formula & case & functional & remark & result \\
\hline
fluorinated bixbyite Y2O3(111), with 3.1 F per nm² & reaction Y(CH3)* + F* + CH4(g) → Y(CH3)2* + HF(g) at a top Y atom (originally bonded to 3 O and 3 F), 1.94 nm² cell & r2SCAN+rVV10 & not checked against measurements; a state may be metastable & reaction energy of the ligand's uptake 3.09 eV \\
the gas-phase dissociative electron attachment e⁻ + MgMeCl → MgCl + CH3⁻ & - & PBE0-D3(BJ)//ωB97X-D3(BJ) & not checked against measurements & thermochemical threshold energy at 0 K 2.66 eV \\
SiClF3 adsorbed on the (110) facet of tetragonal-phase MoSi2 terminated by molybdenum and silicon & - & detailed balance with unit sticking on rev-vdW-DF2 & this method missed its lab check on binding energies & log10 of the desorption rate constant in s⁻¹ (200 °C) 11.5; log10 of the desorption rate constant in s⁻¹ (300 °C) 12.2; log10 of the desorption rate constant in s⁻¹ (400 °C) 12.6 \\
(001)-oriented polar orthorhombic Hf0.5Zr0.5O2 (space group Pca2_1) between short-circuited (110)-oriented iridium electrodes & monodomain ordered-alloy ferroelectric 8 cation layers thick, fcc Ir constrained to its in-plane lattice, abrupt interfaces, polarization with respect to Fm-3m fluorite & PBEsol with a finer k-mesh on r2SCAN+rVV10 geometries & the same calculation in r2SCAN+rVV10 missed its lab check; includes any change in the interface's bonding & change in the electron barrier on polarization switching (pointing away from the electrode minus toward it) -0.09 eV \\